Computed values

Q: What does hybrid DFT (HSE06) give for Ga16S31Sr8 (No. 1)?
A: The calculated E_g is 2.79 eV.

Q: What does DFT (r2SCAN) give for C2NbSc (No. 141) (slab: large) (remark: −0.82 eV on another face)?
A: The r2SCAN-calculated hydrogen adsorption energy ΔE_H is -0.56 eV.

Task: estimate the DFT (r2SCAN) result for Al2Ni3Si3(115) surface (No. 129) (without spin polarization).
Answer: specific surface energy 1.61 J/m2

Task: estimate the DFT (r2SCAN) result for AuO88Sr7Ta32 (No. 5).
Answer: crystallographic density D_x 7.92 g/cm^3, energy above the lowest-energy combination of other phases 10 meV per atom and atomisation energy per atom 7.22 eV/atom

Task: estimate the DFT (r2SCAN) result for GaO18Ti36 (No. 156).
Answer: Wulff-averaged surface energy 0.88 J/m2, area fraction of the dominant facet family in the Wulff shape 73 %, flatness of the equilibrium crystal shape 5.24, elongation of the equilibrium crystal shape 1, sphericity of the Wulff shape 0.59 and formation energy of a 5 nm nanoparticle -1.791 eV/atom

Task: estimate the r2SCAN+U result for ZnNi12O6(OH)10F4 (C2/m).
Answer: average volume per atom 8.6 A^3/atom

Task: estimate the DFT (r2SCAN) result for Al2BCa2Ru2 (No. 12).
Answer: calculated E_g 0.00 eV

Task: estimate the DFT (r2SCAN) result for the V_N⁰ defect in Hf2KN3 (No. 194).
Answer: total magnetic moment change ΔM upon vacancy formation 0.96 Bohr magnetons

Task: estimate the hybrid DFT (HSE06) result for PbS2 (I4/mcm).
Answer: enthalpy of formation -0.32 eV/atom

Task: estimate the r2SCAN+rVV10 result for KNbSe2 (No. 160).
Answer: bulk modulus B 67 GPa

Task: estimate the r2SCAN+U result for Ba9Ca3Fe8La4O30(1-10) surface (No. 1) (remark: may be polar).
Answer: specific surface energy 1.05 J/m2

Q: What does r2SCAN+rVV10 give for lanthanum (No. 225)?
A: The largest site-resolved magnetic moment is 0.14 Bohr magnetons, the volume magnetization μ_0M is 0.00 T, the abs(P(E_F)) is 14 % and the magnetic energy difference ΔE = E_other − E_FM (lowest-energy other order) is 6 meV per magnetic atom.